DFT results

With PBE, we obtain for GaKGe [P6₃/mmc] (wavelength: 633, thickness: 10) a reflectivity R(λ = 633 nm) of 33 %, a plasmonic figure of merit −ε′/ε″ at 633 nm of 0.00, a lightness in CIE L*a*b* colour space of 66, a red–green coordinate a* of 4, a b* (yellowness/blueness) of -17 and a chroma C* of 18.
Calculations on Mo₂TaC [I4/mmm] (wavelength: 633, thickness: 10) with r2SCAN yield a reflectivity R(λ = 633 nm) of 53 %, a plasmonic figure of merit −ε′/ε″ at 633 nm of 0.00, a lightness in CIE L*a*b* colour space of 77, a red–green coordinate a* of 1, a b* (yellowness/blueness) of 4 and a chroma C* of 4.
With r2SCAN+rVV10, we obtain for MoBa₃N₃ [P6₃/m] (wavelength: 633, thickness: 10) a reflectivity R(λ = 633 nm) of 22 %, a plasmonic figure of merit −ε′/ε″ at 633 nm of 0.00, a lightness in CIE L*a*b* colour space of 58, a red–green coordinate a* of -6, a b* (yellowness/blueness) of -2 and a chroma C* of 6.